Calculated properties

We ran r²SCAN+rVV10//rev-vdW-DF2 on the reaction Ir(EtCp)(chd)* → Ir(cyclo[C(CH2CH2)CHCHCHCH])(chd)* + H* on Ir(100) (chd: 1,3-cyclohexadiene) (remark: the same calculation in rev-vdW-DF2 missed its lab check; an adsorbed state has a lower form, perhaps behind a barrier) and found that its activation energy (E$_a$) relative to the adsorbed reactant state is 0.47 eV.
When bond cleavage in CH$_3$OH* yielding CH$_2$OH* and H* on the (110) facet of Mo after preadsorption of 2.3 C5H4Et per nm² (cell cross-section 1.75 nm^2) is calculated with rev-vdW-DF2 (remark: this method missed its lab check on clean surfaces' barriers), the activation energy (E$_a$) relative to the adsorbed reactant state is 0.75 eV and the activation barrier for the back reaction starting from separately adsorbed products is 1.35 eV.
We ran rev-vdW-DF2 on the reaction Ti(N(CH3)2)3(Cp)* → Ti(N(CH3)2)2(Cp)* + N(CH3)2* on N/Ti-terminated TiN(100) (remark: this method missed its lab check) and found that its activation energy (E$_a$) relative to the adsorbed reactant state is 1.17 eV.
We ran rev-vdW-DF2 on dissociation of adsorbed Ti(CH$_3$)Cl$_3$ into Ti(CH$_3$)Cl$_2$* and Cl* on Al-terminated Al$_3$Ti(110) bearing 7.1 CH$_3$ per nm² (cell cross-section 1.4 nm^2) (remark: this method missed its lab check on clean surfaces' barriers; an adsorbed state may be short-lived; the layer has a lower arrangement that the search missed; the surface itself rearranges; the layer rearranges into a higher form than its reference, and a lower one may exist; the search may have missed a lower arrangement of the layer; the layer is metastable; a lower path may have been missed; only an estimate, as no saddle converged) and found that its activation energy (E$_a$) relative to the adsorbed reactant state is 1.59 eV.
When the reaction Rh(C2H4)2(Cp)* → Rh(C2H4)2* + (Cp)* on Rh(111) precovered with 7.6 CO per nm² (1.57 nm² cell) is calculated with rev-vdW-DF2 (remark: this method missed its lab check on clean surfaces' barriers; DFT didn't follow the whole path), the activation energy (E$_a$) relative to the adsorbed reactant state is 0.67 eV.
We ran rev-vdW-DF2 on the reaction CH3CHCH2* → CH3CHCH* + H* on Si-terminated Mo5Si3(110) (remark: this method missed its lab check) and found that its activation energy (E$_a$) relative to the adsorbed reactant state is 0.74 eV and its apparent activation energy relative to the gas-phase reactant is -0.65 eV.
We ran RPBE//rev-vdW-DF2 on CH$_3$OH* → CH$_3$* + OH* over Ru(0001) precovered with acetylacetonate at 2.5 nm⁻² (1.59 nm² cell, acac: acetylacetonate) (remark: the barrier may be too high, as the path starts above the reactants' lowest state; the barrier may be too low, as DFT didn't follow the whole path; the reactant is unbound in this method, so this means little) and found that its activation energy (E$_a$) relative to the adsorbed reactant state is 1.08 eV.
When the reaction CN* → C* + N* on Al/Cu-terminated θ-CuAl2(101) is calculated with r²SCAN+rVV10//rev-vdW-DF2 (remark: the same calculation in rev-vdW-DF2 missed its lab check; the saddle has no imaginary mode on a rigid slab; the surface itself rearranges), the activation energy (E$_a$) relative to the adsorbed reactant state is 1.76 eV.
We ran r²SCAN+rVV10//rev-vdW-DF2 on the reaction Ni(CH2CHCH2)(Cp)* → Ni(cyclo[CCHCHCHCH])(CH2CHCH2)* + H* on Ni-terminated δ-Ni2Si(100) (axes b < a < c) (remark: the same calculation in rev-vdW-DF2 missed its lab check; an adsorbate's ring lies on the surface, and has nearly left its metal; close to its periodic image, so may depend on the cell's size; the barrier may be too low, as DFT didn't follow the whole path) and found that its activation energy (E$_a$) relative to the adsorbed reactant state is 1.39 eV.
When the reaction H2* → 2 H* on Al-terminated Ni2Al3(10-11) is calculated with RPBE//rev-vdW-DF2, the activation energy (E$_a$) relative to the adsorbed reactant state is 0.32 eV and the apparent activation energy relative to the gas-phase reactant is 0.33 eV.
When the Al(CH$_3$)ClF* fragmentation step giving AlClF* + CH$_3$* on a RuAl(110) slab with an Al/Ru mixed termination is calculated with RPBE//rev-vdW-DF2, the activation energy (E$_a$) relative to the adsorbed reactant state is 0.25 eV and the apparent activation energy relative to the gas-phase reactant is -0.76 eV.
We ran rev-vdW-DF2 on the reaction Ni(tmeda)Cl2* → Ni(tmeda)Cl* + Cl* on Al/Ni-terminated NiAl(110) precovered with 7.3 CH3 per nm² (1.64 nm² cell, tmeda: tetramethylethylenediamine) (remark: this method missed its lab check on clean surfaces' barriers; only an estimate, as no saddle converged) and found that its activation energy (E$_a$) relative to the adsorbed reactant state is 0.61 eV.
We ran r²SCAN+rVV10//rev-vdW-DF2 on cleavage of MoO$_2$Br$_2$* into MoO$_2$Br* + Br* on a tetragonal MoSi$_2$(112) slab terminated by Si and pre-covered by 4.0 N(CH$_3$)$_2$ per nm² (cell cross-section 1.24 nm^2) (remark: the same calculation in rev-vdW-DF2 missed its lab check on clean surfaces' barriers; the surface itself rearranges; the saddle has no imaginary mode on a rigid slab) and found that its activation energy (E$_a$) relative to the adsorbed reactant state is 0.35 eV.
When SiClF$_3$* → SiF$_3$* + Cl* on Si-terminated HfSi(210) (b < c < a) is calculated with RPBE//rev-vdW-DF2 (remark: the reactant is unbound in this method, so this means little), the activation energy (E$_a$) relative to the adsorbed reactant state is 0.39 eV.
When the dissociation of adsorbed Hf(NH$_3$)F$_4$ into adsorbed Hf(NH$_3$)F$_3$ and F on the Hf/N-terminated HfN(100) surface is calculated with rev-vdW-DF2 (remark: this method missed its lab check), the activation energy (E$_a$) relative to the adsorbed reactant state is 1.22 eV.
When the dissociation of adsorbed CHN(CH)CH$_2$CHN into adsorbed CHN(CH)CHCHN and H on the Co/Si-terminated CoSi$_2$(110) surface is calculated with optB88-vdW//rev-vdW-DF2 (remark: the same calculation in rev-vdW-DF2 missed its lab check), the activation energy (E$_a$) relative to the adsorbed reactant state is 0.90 eV.
We ran RPBE//rev-vdW-DF2 on the reaction AlH3(N(CH3)3)* → AlH2(N(CH3)3)* + H* on Al/Co-terminated CoAl(110) precovered with 6.6 CO per nm² (0.91 nm² cell) (remark: the saddle has no imaginary mode on a rigid slab) and found that its activation energy (E$_a$) relative to the adsorbed reactant state is 0.99 eV, its apparent activation energy relative to the gas-phase reactant is -0.43 eV and its transition-state energy relative to that on the clean surface, both referenced to the gas phase is 2.01 eV.
We ran r²SCAN+rVV10//rev-vdW-DF2 on Ta(N(CH$_3$)$_2$)5(NH$_3$)(a) → Ta(N(CH$_3$)$_2$)5(NH$_2$)(a) + H(a) on N-terminated epsilon-TaN(10$\bar{1}$1) (remark: the same calculation in rev-vdW-DF2 missed its lab check; further bonds break past the saddle) and found that its activation energy (E$_a$) relative to the adsorbed reactant state is 0.95 eV.
When the reaction Ti(N(CH3)2)3(Cp)* → Ti(CH3NCH2)(N(CH3)2)2(Cp)* + H* on Si-terminated C49-TiSi2(021) (axes a < c < b) is calculated with rev-vdW-DF2 (remark: this method missed its lab check), the activation energy (E$_a$) relative to the adsorbed reactant state is 0.89 eV and the apparent activation energy relative to the gas-phase reactant is -0.34 eV.
When CO$_2$* → CO* + O* over the clean Al-terminated D023-ZrAl$_3$(110) surface is calculated with RPBE//rev-vdW-DF2, the activation energy (E$_a$) relative to the adsorbed reactant state is 0.36 eV and the apparent activation energy relative to the gas-phase reactant is 0.12 eV.
We ran r²SCAN+rVV10//rev-vdW-DF2 on the Ti(CH$_3$)Cl$_2$* fragmentation step giving TiCl$_2$* + CH$_3$* on a Ti$_5$Si$_3$(0001) slab with an Si/Ti mixed termination (remark: the same calculation in rev-vdW-DF2 missed its lab check; run without spin, with rev-vdW-DF2's change with spin added; the program warned about an electronic state) and found that its activation energy (E$_a$) relative to the adsorbed reactant state is 0.67 eV.
We ran rev-vdW-DF2 on the reaction CHOH* → CH* + OH* on Al/Cu-terminated η2-CuAl(001) (axes b < c < a) (remark: this method missed its lab check) and found that its activation energy (E$_a$) relative to the adsorbed reactant state is 0.25 eV.
When SiH$_2$I$_2$* dissociation into SiHI$_2$* and H* on Si-terminated NiSi$_2$(111) with 8.7 preadsorbed Cl atoms per nm² (cell cross-section 1.15 nm^2) is calculated with optB88-vdW//rev-vdW-DF2 (remark: the same calculation in rev-vdW-DF2 missed its lab check on clean surfaces' barriers; the surface itself rearranges; the layer rearranges into a higher form than its reference, and a lower one may exist), the activation energy (E$_a$) relative to the adsorbed reactant state is 2.20 eV, the apparent activation energy relative to the gas-phase reactant is 1.69 eV and the transition-state energy relative to that on the clean surface, both referenced to the gas phase is 1.63 eV.
When SiH$_3$N(CH$_3$)$_2$(a) → N(CH$_3$)$_2$(a) + SiH$_3$(a) on Si-terminated TaSi$_2$(10$\bar{1}$2) with 7.9 adsorbed CH$_3$O per nm² (cell cross-section 1.53 nm^2) is calculated with r²SCAN+rVV10//rev-vdW-DF2 (remark: the same calculation in rev-vdW-DF2 missed its lab check on clean surfaces' barriers; the surface itself rearranges; the layer rearranges into a lower form than its reference; an adsorbed state may be short-lived; it may split as it lands; the layer has a lower arrangement that the search missed; counts from the reactant's rearranged layer; the top may be too high, as its layer is in a higher form than the reactant's; the search may have missed a lower arrangement of the layer; may include a further rebuilding of the surface; only an estimate, as no saddle converged), the activation energy (E$_a$) relative to the adsorbed reactant state is 1.08 eV.